Computed values

rhombohedral InSe was studied in r2SCAN+rVV10, where its magnetic moment per atom equals 0.00 μB/atom.